DFT results

Calculations on (1,3-cyclohexadiene)(p-cymene)ruthenium adsorbed on a full inhibitor layer of acetylacetone (enol) (bound by Hacac → C5H7O2* + ½ H2; 2.5 per nm²) on bare Ru(0001) slab (1.57 nm² supercell) with transition-state theory on rev-vdW-DF2//r2SCAN+rVV10 (remark: not checked against measurements; with estimated vibrations) yield an activation energy of non-dissociative desorption at 250 °C (Arrhenius) of 0.78 eV, a log10(k_des/s⁻¹) for molecular desorption at 150 °C of 9.6, a log10(k_des/s⁻¹) for molecular desorption at 250 °C of 11.4 and a log10(k_des/s⁻¹) for molecular desorption at 350 °C of 12.6. With transition-state theory on HSE06-D3(BJ)//r2SCAN+rVV10, we obtain for butanal adsorbed on a-Al2O3 (7.2 OH/nm²) (1.11 nm² supercell) (remark: not checked against measurements; includes a surface proton's move; one patch of a glass that a learned potential made; the slab has a lower form) an activation energy of non-dissociative desorption at 250 °C (Arrhenius) of 1.03 eV, a log10(k_des/s⁻¹) for molecular desorption at 150 °C of 5.7, a log10(k_des/s⁻¹) for molecular desorption at 250 °C of 8.1, a log10(k_des/s⁻¹) for molecular desorption at 350 °C of 9.7 and a log10(k_des/s⁻¹) for molecular desorption at 450 °C of 10.8. With transition-state theory on optB88-vdW//r2SCAN+rVV10, we obtain for MoO2Cl2 adsorbed on a full inhibitor layer of (diethylamino)trimethylsilane (bound by SiMe3(NEt2) → C4H10N* + SiC3H9*; 1.3 per nm²) on bare Mo(110) slab (1.54 nm² supercell) (remark: not checked against measurements; with estimated vibrations) an activation energy of non-dissociative desorption at 400 °C (Arrhenius) of 1.10 eV, a log10(k_des/s⁻¹) for molecular desorption at 250 °C of 7.5, a log10(k_des/s⁻¹) for molecular desorption at 400 °C of 9.9 and a log10(k_des/s⁻¹) for molecular desorption at 550 °C of 11.4. With transition-state theory on optB88-vdW//r2SCAN+rVV10, we obtain for bis(ethylcyclopentadienyl)ruthenium adsorbed on a full inhibitor layer of pivalic acid (bound by tBuCOOH + OH* → C5H9O2* + H2O; 0.7 per nm²) on methyl-functionalized amorphous SiO2 (model of SiOCH) with 2.8 Si-CH3/nm² and 1.4 OH/nm² (1.45 nm² supercell) (remark: not checked against measurements; one patch of a glass that a learned potential made; the slab may have a lower form; with estimated vibrations) an activation energy of non-dissociative desorption at 250 °C (Arrhenius) of 0.88 eV, a log10(k_des/s⁻¹) for molecular desorption at 150 °C of 7.7, a log10(k_des/s⁻¹) for molecular desorption at 250 °C of 9.8 and a log10(k_des/s⁻¹) for molecular desorption at 350 °C of 11.1. Calculations on MoO2Cl2 adsorbed on a full inhibitor layer of butylphosphonic acid (bound by BuPO3H2 + OH* → PC4H10O3* + H2O; 4.7 per nm²), less one molecule per cell, on amorphous Ta2O5 with 4.7 OH per nm² (1.27 nm² cell) with transition-state theory on r2SCAN+rVV10 (remark: not checked against measurements; one patch of a glass that a learned potential made; the reference layer relaxed to a lower form; the slab has a lower form; with estimated vibrations) yield an activation energy of non-dissociative desorption at 400 °C (Arrhenius) of 1.20 eV, a log10 of the desorption prefactor of the molecularly adsorbed species in s⁻¹ at 400 °C of 17.9, a log10(k_des/s⁻¹) for molecular desorption at 250 °C of 6.2, a log10(k_des/s⁻¹) for molecular desorption at 400 °C of 8.9 and a log10(k_des/s⁻¹) for molecular desorption at 550 °C of 10.5. Calculations on HfCl4 adsorbed on a full inhibitor layer of diethyl sulfide (bound by Et2S → C4H9S* + ½ H2; 2.7 per nm²) on bare Cu(111) (1.48 nm² cell) with transition-state theory on r2SCAN+rVV10 (remark: not checked against measurements; the inhibitors move aside, over an unknown barrier; with estimated vibrations) yield an activation energy of non-dissociative desorption at 250 °C (Arrhenius) of 1.06 eV, a log10 of the desorption prefactor of the molecularly adsorbed species in s⁻¹ at 250 °C of 16.8, a log10(k_des/s⁻¹) for molecular desorption at 150 °C of 4.2, a log10(k_des/s⁻¹) for molecular desorption at 250 °C of 6.7 and a log10(k_des/s⁻¹) for molecular desorption at 350 °C of 8.3. With transition-state theory on r2SCAN+rVV10, we obtain for WCl5 adsorbed on a full inhibitor layer of butanethiol (bound by BuSH → C4H9* + S* + ½ H2; 2.7 per nm²), less one molecule per cell, on bare W(110) (1.48 nm² cell) (remark: not checked against measurements; with estimated vibrations) an activation energy of non-dissociative desorption at 400 °C (Arrhenius) of 4.83 eV, a log10 of the desorption prefactor of the molecularly adsorbed species in s⁻¹ at 400 °C of 17.6, a log10(k_des/s⁻¹) for molecular desorption at 250 °C of -29.0, a log10(k_des/s⁻¹) for molecular desorption at 400 °C of -18.6 and a log10(k_des/s⁻¹) for molecular desorption at 550 °C of -12.0. Calculations on trimethylamine adsorbed on amorphous Si3N4 with 4.3 NH2 and 4.3 NH per nm² (1.16 nm² cell) with transition-state theory on r2SCAN+rVV10 (remark: not checked against measurements; one patch of a glass that a learned potential made; the slab has a lower form) yield an activation energy of non-dissociative desorption at 250 °C (Arrhenius) of 0.45 eV, a log10 of the desorption prefactor of the molecularly adsorbed species in s⁻¹ at 250 °C of 15.8, a log10(k_des/s⁻¹) for molecular desorption at 150 °C of 10.4, a log10(k_des/s⁻¹) for molecular desorption at 250 °C of 11.4, a log10(k_des/s⁻¹) for molecular desorption at 350 °C of 12.1 and a log10(k_des/s⁻¹) for molecular desorption at 450 °C of 12.6. With transition-state theory on rev-vdW-DF2//r2SCAN+rVV10, we obtain for tricarbonyl(2,3-dimethylbutadiene)ruthenium adsorbed on a full inhibitor layer of trimethoxy(propyl)silane (bound by Si(nPr)(OMe)3 → SiC5H13O2* + CH3O*; 1.7 per nm²), less one molecule per cell, on clean TiN(100) (1.78 nm² supercell) (remark: not checked against measurements; with estimated vibrations) an activation energy of non-dissociative desorption at 250 °C (Arrhenius) of 1.18 eV, a log10(k_des/s⁻¹) for molecular desorption at 150 °C of 6.3, a log10(k_des/s⁻¹) for molecular desorption at 250 °C of 9.0 and a log10(k_des/s⁻¹) for molecular desorption at 350 °C of 10.8. With transition-state theory on r2SCAN+rVV10, we obtain for HfCl4 adsorbed on a full inhibitor layer of (dimethylamino)trimethylsilane (bound by SiMe3(NMe2) + H* → SiC3H9* + C2H7N; 3.4 per nm²), less one molecule per cell, on a-TiO2 (4.1 OH/nm²) (1.46 nm² supercell) (remark: not checked against measurements; one patch of a glass that a learned potential made; with estimated vibrations) an activation energy of non-dissociative desorption at 250 °C (Arrhenius) of 1.81 eV, a log10 of the desorption prefactor of the molecularly adsorbed species in s⁻¹ at 250 °C of 18.5, a log10(k_des/s⁻¹) for molecular desorption at 150 °C of -3.1, a log10(k_des/s⁻¹) for molecular desorption at 250 °C of 1.0 and a log10(k_des/s⁻¹) for molecular desorption at 350 °C of 3.8. With transition-state theory on ωB97M-V//r2SCAN+rVV10, we obtain for tetrakis(dimethylamido)hafnium adsorbed on a full inhibitor layer of butylphosphonic acid (bound by BuPO3H2 + OH* → PC4H10O3* + H2O; 3.3 per nm²), less one molecule per cell, on a-HfO2 (6.7 OH/nm²) (1.19 nm² supercell) (remark: not checked against measurements; one patch of a glass that a learned potential made; with estimated vibrations) an activation energy of non-dissociative desorption at 250 °C (Arrhenius) of 1.07 eV, a log10(k_des/s⁻¹) for molecular desorption at 150 °C of 6.3, a log10(k_des/s⁻¹) for molecular desorption at 250 °C of 8.8 and a log10(k_des/s⁻¹) for molecular desorption at 350 °C of 10.4. Calculations on MoO2Cl2 adsorbed on a full inhibitor layer of acetic acid (bound by AcOH + OH* → C2H3O2* + H2O; 5.7 per nm²), less one molecule per cell, on Co native oxide surface model: wurtzite CoO(0001), 5.7 OH/nm², all bridging (1.40 nm² supercell) with transition-state theory on r2SCAN+rVV10 (remark: not checked against measurements; with estimated vibrations) yield an activation energy of non-dissociative desorption at 400 °C (Arrhenius) of 1.85 eV, a log10 of the desorption prefactor of the molecularly adsorbed species in s⁻¹ at 400 °C of 17.3, a log10(k_des/s⁻¹) for molecular desorption at 250 °C of -0.6, a log10(k_des/s⁻¹) for molecular desorption at 400 °C of 3.4 and a log10(k_des/s⁻¹) for molecular desorption at 550 °C of 5.9.